Calculated properties

Formula  Space group  Method  Result  measured
C16H13Cl2P  P-1  r²SCAN+rVV10  E_f -0.02 eV per atom  -
Ti3Co2Ir  P4/mmm  r2SCAN  nearest-neighbour bond length d(Ti–Co) 2.57 angstrom; nearest-neighbour bond length d(Ti–Ir) 2.68 angstrom  -
Sc4FeZn3  P4/mmm  r2SCAN  E_f -0.29 eV per atom  -
Rb4TlAc3O8  R-3m  r2SCAN  electric field gradient Vzz at Tl 7.46 ×10²¹ V/m²; electric field gradient asymmetry η at the thallium nucleus 0.03; electric field gradient Vzz at Ac 45.2 ×10²¹ V/m²; electric field gradient asymmetry η at the actinium nucleus 0.19  -
C14H2F10N2  P21/c  r²SCAN+rVV10  C 2p electron count per atom (filled states) 2.3; occupied C 2p band center relative to the valence band maximum -5.85 eV; H 1s electron count per atom (filled states) 0.7; occupied H 1s band center relative to the valence band maximum -5.92 eV; N 2p electron count per atom (filled states) 3.3; occupied N 2p band center relative to the valence band maximum -3.49 eV  -
Fr2YbF6  P-62m  r2SCAN  mean net atomic charge of Fr from Bader analysis 0.94 e; mean net atomic charge of Yb from Bader analysis 2.47 e; mean net atomic charge of F from Bader analysis -0.73 e  -
RbScPuCl6  P-31c  r²SCAN+rVV10  calculated Eg (direct) 0.29 eV; calculated E_gap with SO coupling 0.10 eV  -
La2Co2Zn3  C2/m  r2SCAN  E_f -0.12 eV per atom  -
Sb2Te3  C2/m  r²SCAN+rVV10  effective mass of holes at 22° to the ab-plane normal 0.16 m₀; b-axis hole mass mh,b 0.21 m₀; effective mass of holes at an angle of 11° to [10−1] 0.94 m₀  Sb2Te3 (R-3m): hole mass = 0.2 m_e (single crystal, in the basal plane, p-type, one type of hole, reflectivity)
ZrRhPt  P63/mmc  r2SCAN  L* 79; a* value 0.00; yellowness (b*) 0.00; chroma (C*ab) 1  -
PaCuPO  P4/nmm  r2SCAN  absolute local spin moment on Pa including SOC 0.48 μ_B; total spin magnetic moment with spin-orbit coupling 0.72 μB per formula unit  -
Na2NiGaF7  Imma  r²SCAN+U  magnitude of CQ(Ga) 9.98 MHz; highest Ga NQR frequency 5.02 MHz  -